Computed values

Task: estimate the PET-OMat-S (machine-learned potential) result for MgHgZn2S4 (R3m) (remark: without LO-TO splitting).
Answer: maximum zone-center phonon frequency (no LO-TO splitting) 362 1/cm

Task: estimate the PET-MAD-S 1.6 (machine-learned potential) result for MgCd4SeTe4 (Cm) (remark: without LO-TO splitting).
Answer: maximum zone-center phonon frequency (no LO-TO splitting) 266 1/cm

Q: What does PBEsol give for Nb5S2 (I4/mmm) (remark: without LO-TO splitting)?
A: The maximum zone-center phonon frequency (no LO-TO splitting) is 303 1/cm.

Task: estimate the PET-MAD-S 1.6 (machine-learned potential) result for InAlBSb3 (Imm2) (remark: without LO-TO splitting).
Answer: maximum zone-center phonon frequency (no LO-TO splitting) 495 1/cm